Computed values

MgGa4Sn [P-1]
functional: r²SCAN
average net Bader charge per Mg atom: 1.54 e
average net Bader charge per Ga atom: -0.37 e
average net Bader charge per Sn atom: -0.05 e

tetragonal MgHf2Co2Ir2Al [P-4m2]
functional: r²SCAN
average net Bader charge per Mg atom: 1.60 e
average net Bader charge per Hf atom: 1.64 e
average net Bader charge per Co atom: -0.69 e
average net Bader charge per Ir atom: -2.65 e
average net Bader charge per Al atom: 1.81 e

ZrNiBi [F-43m]
functional: r²SCAN
average net Bader charge per Zr atom: 1.44 e
average net Bader charge per Ni atom: -0.81 e
average net Bader charge per Bi atom: -0.63 e

monoclinic Ni8Ir2Ga [C2/m]
functional: r²SCAN
average net Bader charge per Ni atom: 0.05 e
average net Bader charge per Ir atom: -0.40 e
average net Bader charge per Ga atom: 0.42 e

monoclinic Na3MnNp2Te6 [C2/m]
functional: r²SCAN+rVV10
average net Bader charge per Na atom: 0.85 e
average net Bader charge per Mn atom: 1.06 e
average net Bader charge per Np atom: 1.68 e
average net Bader charge per Te atom: -1.16 e

trigonal MgAg3Ga7 [P3m1]
functional: r²SCAN
average net Bader charge per Mg atom: 1.56 e
average net Bader charge per Ag atom: -0.33 e
average net Bader charge per Ga atom: -0.08 e

tetragonal Na5Y4Si4O16F [I-4]
functional: r²SCAN
average net Bader charge per Na atom: 0.89 e
average net Bader charge per Y atom: 2.29 e
average net Bader charge per Si atom: 3.30 e
average net Bader charge per O atom: -1.62 e
average net Bader charge per F atom: -0.85 e

orthorhombic LaHf4N6 [Cmcm]
functional: r²SCAN
average net Bader charge per La atom: 1.84 e
average net Bader charge per Hf atom: 2.30 e
average net Bader charge per N atom: -1.84 e

La3In4Ga2 [C2/m]
functional: r²SCAN
average net Bader charge per La atom: 1.44 e
average net Bader charge per In atom: -0.71 e
average net Bader charge per Ga atom: -0.75 e

triclinic C13H14BN3O [P1]
functional: r²SCAN+rVV10
average net Bader charge per C atom: 0.15 e
average net Bader charge per H atom: 0.07 e
average net Bader charge per B atom: 2.25 e
average net Bader charge per O atom: -1.33 e
average net Bader charge per N atom: -1.30 e

infinite-layer SrFeO2
functional: r²SCAN+U
average net Bader charge per Sr atom: 1.57 e
average net Bader charge per Fe atom: 1.25 e
average net Bader charge per O atom: -1.41 e

cubic RuPdAs [F-43m]
functional: r²SCAN
average net Bader charge per Ru atom: 0.06 e
average net Bader charge per Pd atom: -0.15 e
average net Bader charge per As atom: 0.08 e